Simulation summary

Within DFT (PBEsol), trigonal Sc3Ir2Co (space group P-3m1) (remark: doubtful: the average over energy may be far from the value at the Fermi level itself, and can even change the other way) is found to have a spin polarisation near the Fermi level of 14.23 %. Within DFT (PBEsol), a (110) film of MnAu8Cu2 (about 8 Å thick (on the ordered crystal's own axes), with Ag for the outermost Au) (remark: doubtful) is found to have a spin polarisation near the Fermi level of -8.80 %. Within DFT (PBEsol), orthorhombic Fe5NiAl6(010) surface (space group Cmmm) (18.1 Å film) (remark: doubtful) is found to have a spin polarisation near the Fermi level of -53.23 %. Within DFT-LDA, a Mn substitutional on Mg in rhombohedral MgSn2 (space group R32) (1 in 8) is found to have a spin polarisation near the Fermi level of -3.33 %, a net spin moment of the cell of 3.765 μB and a largest spin moment on one atom of 4.031 μB. Within HSEsol, a film with its surfaces parallel to the (100) planes of CaCuP2 (about 10 Å thick (on the ordered crystal's own axes), with Y for the outermost Ca) is found to have a spin polarisation near the Fermi level of 19.68 % and a largest spin moment on one atom of 0.033 μB. orthorhombic VCu3O6(110) surface (space group Cmc2_1) (13.2 Å film) was studied in DFT (PBEsol) (remark: doubtful: two programs disagree under PBEsol), where its spin polarisation near the Fermi level equals -12.34 %. Within optB86b-vdW, trigonal Mn2Ga2Se5 (space group P-3m1) (remark: not the ground state; doubtful) is found to have a spin polarisation near the Fermi level of 3.92 %. A neutral Sc-on-vanadium antisite defect in tetragonal ScV4Al8 (space group I4/mmm) (26-atom cell) was studied in mTASK (remark: doubtful), where its spin polarisation near the Fermi level equals -5.73 %, its net spin moment of the cell equals 9.844 μB and its largest spin moment on one atom equals 2.261 μB. Neutral H in an interstitial position in monoclinic Eu2SO6 (space group C2/c) (36-atom cell) was studied in hybrid DFT (HSE06), where its spin polarisation near the Fermi level equals 100 % and its net spin moment of the cell equals 49 μB. rhombohedral Fe6Ga(0001) surface (space group R-3m) (17.1 Å film) was studied in r2SCAN+rVV10 (remark: doubtful), where its spin polarisation near the Fermi level equals -21.05 %. tetragonal Ir3Co4Pt(110) surface (space group P4mm) (3.7 Å film) was studied in DFT (r2SCAN), where its spin polarisation near the Fermi level equals -15.86 % and its largest spin moment on one atom equals 2.190 μB. tetragonal RhNi4Cu4(001) surface (space group I4/mmm) (7.0 Å film) was studied in hybrid DFT (HSE06) (remark: doubtful), where its spin polarisation near the Fermi level equals 13.77 %. Within hybrid DFT (HSE06), tetragonal MnAu3(100) surface (space group I4/mmm) (6.0 Å film) (remark: doubtful) is found to have a spin polarisation near the Fermi level of -5.48 %. tetragonal ZrVAg2Ga4 (space group P4mm) was studied in DFT (r2SCAN), where its spin polarisation near the Fermi level equals 9.99 % and its largest spin moment on one atom equals 2.009 μB. A neutral Hf-site vacancy in trigonal Ba3Hf2VO9 (space group P-3m1) (30-atom cell) was studied in DFT (PBEsol), where its spin polarisation near the Fermi level equals -32.49 %, its net spin moment of the cell equals 1.909 μB and its largest spin moment on one atom equals 0.405 μB. tetragonal Hf3FeRh2(110) surface (space group P4/mmm) (8.8 Å film) was studied in hybrid DFT (HSE06), where its spin polarisation near the Fermi level equals 8.46 %.